bare monoclinic HfO2(001), surface Hf atom (bonded to 4 O, and to N of the adsorbate; 0.6 Å below the adsorbate-free surface's top heavy atom) beside intact adsorbed SiMe3(NMe2), coverage 0.95 per nm²; PBEsol ΔSCF on r²SCAN+rVV10 geometries (remark: its lab check passed, but had no case like this; the surface is metastable, as it has a lower form; its calibration, in a metal, may not carry over; a bond of the surface opens; less sure for a transition metal in a compound); BE(Hf 4f7/2) relative to E_vac of the surface prior to adsorption (single-line experimental calibration): 21.80 eV